{"formula": "β-Si3N4(0001) with 6.0 NH2 and 6.0 NH per nm²", "case": "band of the bend of NH bonded to two Si (the higher in wavenumber of 2 such; one mode per cell) at the reacting site before the step N-H* + Hf(NMe2)4 → N-Hf(NMe2)3* + HNMe2, 1.5 nm² cell", "xc": "GGA-PBEsol", "remark": "such values missed their lab check in r2SCAN+rVV10", "ω_harm [cm^-1]": 1197}
{"formula": "(101) surface of α-cristobalite SiO₂ with 4.9 NH₂ groups per nm²", "case": "band of the rock of CH2 bonded to C and N (mixed with the rock of CH3 bonded to C; rock of CH3 bonded to N; the higher in wavenumber of 2 such; one mode per cell) at the reacting site after the step N-H* + Hf(NEtMe)4 → N-Hf(NEtMe)3* + HNEtMe, slab model with a cell area of 1.6 nm²", "xc": "r²SCAN+rVV10", "remark": "such values missed their lab check in r2SCAN+rVV10; one of several forms of this termination; the product may have lower forms", "ω_harm [cm^-1]": 1164}
{"formula": "diamond cubic Si", "sg": "Fd-3m", "case": "Ga on Si's site next to interstitial F, charge 0, C1 symmetry, local vibrational mode: the only one, mainly a stretch of Si-F", "xc": "PBEsol at r²SCAN's lattice", "harmonic frequency calculated in the 64-atom host supercell with one k-point [cm^-1]": 682}
{"formula": "HfO2", "sg": "Pca21", "case": "interstitial H next to interstitial O, charge +1, at a 3-fold site of O, C1 symmetry, local vibrational mode: the 2nd highest of 4, mainly a stretch of O-O", "xc": "r²SCAN", "remark": "its lab check passed, but had no case like this; the structure may be metastable in r2SCAN", "harmonic vibrational wavenumber [cm^-1]": 977, "harmonic wavenumber after ¹⁶O → ¹⁸O isotopic substitution of the defect's oxygen [cm^-1]": 951, "localized-mode frequency in the harmonic approximation with an O at 1.45 Å from the defect's O labeled as ¹⁸O rather than ¹⁶O [cm^-1]": 948}